Calculations on fluorine in an interstitial position neighboring substitutional gold (F(i)–Au(Si)) in Si (charge 0, spin 1, about Cs symmetry, nucleus: Si with 4 Si at 2.36 Å, 3.71 Å from the atom with the most spin, mean of 4 alike) with HSE (remark: the ground state is unsure; the isotropic part lacks core polarization) yield an A_iso(²⁹Si) of -8.82 MHz and a ²⁹Si anisotropic HFCC A_aniso (A∥ = A_iso + 2A_aniso) of -1.43 MHz.